At the transition-state theory on r2SCAN+rVV10 level, (cyclopentadienyl)tris(dimethylamido)hafnium adsorbed on a full inhibitor layer of pivalic acid (bound by tBuCOOH + NH2* → C5H9O2* + NH3; 3.4 per nm²) on non-crystalline Si3N4 with 4.3 surface NH2 and 4.3 surface NH per square nanometer (1.16 nm² cell, gas at 10 Pa) (remark: not checked against measurements; one patch of a glass that a learned potential made; the slab has a lower form; with estimated vibrations) shows a log10 θ_eq of the intact molecule at 250 °C, neglecting reactions of -8.9.